V_C close to the interface between nitrided SiO2 and the polar faces of 4H-SiC, 1.3 Å into the 4H-SiC from interface 1, the Si face, (0001), of 4H-SiC against nitrided SiO2, at a site bonded to 4 Si by HSE06 (remark: one site in one model; the defect moves or rebonds away from this site; this method missed its lab check) => (+1/0) charge transition level above the a-SiO2 VBM 4.44 eV, CTL (+1/0) depth below the a-SiO2 CBM 3.03 eV